At the r²SCAN+rVV10 level, Sn (100)/BaO-terminated BaSnO3 (001) (remark: this method failed a lab check: a work of adhesion's change between two substrates) shows a reversible work per unit area to separate the interface into two free surfaces of 0.62 J/m2, a Wad (capped at 2γ_metal) of 0.62 J/m2 and an equilibrium wetting angle θeq of 87 degrees. According to r²SCAN+rVV10, P-3c1 Mg4Nb2O9(0001) on P-3m1 Ag2BaS2(0001) has a work per unit area to separate the interface into two free surfaces of 1.02 J/m2, a closest atomic contact across the interface of 2.40 Å and an interfacial dipole of -0.82 eV. At the r²SCAN+rVV10 level, a film of cubic AcH2 (111) on cubic Laves phase PrMg2 (111) shows a work per unit area to separate the interface into two free surfaces of 1.12 J/m2, a closest atomic contact across the interface of 2.18 Å and a Φ(film) − Φ(substrate) of -0.84 eV. According to r²SCAN+rVV10, CoAl (110)/HfN (001) has a reversible work per unit area to separate the interface into two free surfaces of 3.21 J/m2, a Wad (capped at 2γ_metal) of 3.21 J/m2, an equilibrium wetting angle θeq of 78 degrees and an interfacial distance of 2.22 Å. According to r²SCAN+rVV10, Tl (0001)/InTaO4 (010) (remark: this method failed a lab check: a work of adhesion's change between two substrates) has a reversible work per unit area to separate the interface into two free surfaces of 0.68 J/m2, a Wad (capped at 2γ_metal) of 0.68 J/m2 and an equilibrium wetting angle θeq of 64 degrees. At the r²SCAN+rVV10 level, a film of A15 W (100) on tetragonal Fe2B (001) shows a work per unit area to separate the interface into two free surfaces of 6.17 J/m2, a closest atomic contact across the interface of 2.18 Å and a Φ(film) − Φ(substrate) of -0.40 eV. According to r²SCAN+rVV10, a film of cubic CaF2 (111) on rhombohedral InSe (0001) has a work per unit area to separate the interface into two free surfaces of 0.33 J/m2, a closest atomic contact across the interface of 3.26 Å and an interfacial dipole of 0.12 eV. At the r²SCAN+rVV10 level, a film of CsCl-type HoRh (110) on γ-Mg2GeO4 (110) (remark: this method failed a lab check: work of separation) shows a work per unit area to separate the interface into two free surfaces of 2.81 J/m2. At the r²SCAN+rVV10 level, R3m NiS(11-20) on Pa-3 CuS2(100) shows a work per unit area to separate the interface into two free surfaces of 0.47 J/m2, a closest atomic contact across the interface of 2.18 Å and a Φ(film) − Φ(substrate) of 0.06 eV. According to r²SCAN+rVV10, a film of hexagonal TaS2 (0001) on tetragonal CdSiAs2 (110) (remark: this method failed a lab check: work of separation) has a work per unit area to separate the interface into two free surfaces of 0.28 J/m2. At the r²SCAN+rVV10 level, a film of cubic LaSe (100) on cubic LaZn (100) shows a work per unit area to separate the interface into two free surfaces of 1.42 J/m2, a closest atomic contact across the interface of 2.63 Å and a Φ(film) − Φ(substrate) of -1.68 eV. At the r²SCAN+rVV10 level, Pb (001)/TaSi2 (0001) shows a reversible work per unit area to separate the interface into two free surfaces of 1.56 J/m2, a Wad (capped at 2γ_metal) of 0.93 J/m2, an equilibrium wetting angle θeq of 0 degrees and an interfacial distance of 2.43 Å. At the r²SCAN+rVV10 level, Cr (110)/Y2SiO5 (−111) (remark: this method failed a lab check: a work of adhesion's change between two substrates) shows a reversible work per unit area to separate the interface into two free surfaces of 1.61 J/m2, a Wad (capped at 2γ_metal) of 1.61 J/m2 and an equilibrium wetting angle θeq of 119 degrees. According to r²SCAN+rVV10, Cu3Au (111)/AlN (10−10) (remark: this method failed its lab check) has a reversible work per unit area to separate the interface into two free surfaces of 1.88 J/m2, a Wad (capped at 2γ_metal) of 1.88 J/m2 and an equilibrium wetting angle θeq of 81 degrees. At the r²SCAN+rVV10 level, a film of hexagonal Pt2B (0001) on cubic SrTe (100) (remark: this method failed a lab check: work of separation) shows a work per unit area to separate the interface into two free surfaces of 1.43 J/m2. According to r²SCAN+rVV10, Ag (111)/GaN (11−20) (remark: this method failed its lab check) has a reversible work per unit area to separate the interface into two free surfaces of 1.23 J/m2, a Wad (capped at 2γ_metal) of 1.23 J/m2 and an equilibrium wetting angle θeq of 90 degrees. At the r²SCAN+rVV10 level, a film of cubic YZn (110) on B2 SmRh (110) shows a work per unit area to separate the interface into two free surfaces of 2.93 J/m2, a closest atomic contact across the interface of 2.93 Å and a Φ(film) − Φ(substrate) of 0.22 eV. According to r²SCAN+rVV10, Al (001)/N-terminated Ta2N (−12−11) (remark: this method failed its lab check) has a reversible work per unit area to separate the interface into two free surfaces of 2.71 J/m2, a Wad (capped at 2γ_metal) of 2.39 J/m2 and an equilibrium wetting angle θeq of 0 degrees. At the r²SCAN+rVV10 level, P63/mmc Nd(0001) on Pm-3n Nb3Te(111) shows a work per unit area to separate the interface into two free surfaces of 2.72 J/m2, a closest atomic contact across the interface of 2.79 Å and a Φ(film) − Φ(substrate) of -0.30 eV. According to r²SCAN+rVV10, a film of H-phase Ti2AlN (0001) on monoclinic GaTe (20-1) (remark: this method failed a lab check: work of separation) has a work per unit area to separate the interface into two free surfaces of 2.13 J/m2. According to r²SCAN+rVV10, TiAl (101)/ZnO (11−20) (remark: this method failed its lab check) has a reversible work per unit area to separate the interface into two free surfaces of 2.28 J/m2, a Wad (capped at 2γ_metal) of 2.28 J/m2 and an equilibrium wetting angle θeq of 84 degrees. At the r²SCAN+rVV10 level, a film of cubic NbO (100) on α-Ti3SiC2 (10-12) shows a work per unit area to separate the interface into two free surfaces of 3.65 J/m2, a closest atomic contact across the interface of 2.04 Å and a Φ(film) − Φ(substrate) of -1.20 eV. According to r²SCAN+rVV10, Ia-3 Gd2O3(110) on Pm-3m K3AuO(110) has a work per unit area to separate the interface into two free surfaces of 1.11 J/m2, a closest atomic contact across the interface of 2.22 Å and an interfacial dipole of 2.37 eV. At the r²SCAN+rVV10 level, a film of monoclinic Nb2O5 (111) on scheelite-type CaZnF4 (112) shows a work per unit area to separate the interface into two free surfaces of 1.24 J/m2, a closest atomic contact across the interface of 2.05 Å and an interfacial dipole of 0.22 eV.